Computed values

[DD-PBE0 on HSE06 geometries] monoclinic HfO2 (space group P21/c), Se on O's site, charge -1, spin 1/2, on the O site with 3 Hf at a mean 2.08 Å, about C1 symmetry, nucleus: Hf with 7 O at 2.04 to 2.26 Å, 6.71 Å from the atom with the most spin (remark: hardly checked against measurements for such a metal; the orbital term is left out, and may be large; the isotropic part lacks core polarization): isotropic component of the ¹⁷⁷Hf hyperfine tensor = 7.22 MHz, ¹⁷⁷Hf anisotropic hyperfine parameter b (A∥ = a + 2b) = 0.08 MHz